formula	case	functional	remark	binding energy of the Rh 3d5/2 photoemission line (zero at the Fermi level, calibrated using one measured line) [eV]	Rh 3d5/2 core-level shift with respect to the substrate line [eV]	ΔBE_initial(Rh 3d5/2) vs. substrate peak [eV]	final-state contribution to the Rh 3d5/2 core-level shift relative to the substrate peak [eV]
bare Rh(111) slab	surface Rh atom (bonded to 9 Rh, and to C of the adsorbate; level with the adsorbate-free surface's top heavy atom; one of 6 alike) beside reacted InMe3 (split into CH3In (on Rh) and 2 × CH3 (on Rh)), coverage 1.01 per nm²	r2SCAN ΔSCF on r2SCAN+rVV10 geometries	its lab check passed, but had no case like this; other products may be lower	306.98	-0.24	-0.31	0.07